Simulation summary

We ran CCSD(T)//PBE0-D3(BJ) on the gas-phase reaction RuH2(PF3)4 → Ru(PF3)4 + H2 (remark: not checked against measurements) and found that its reaction enthalpy at 298 K is 162.5 kJ/mol.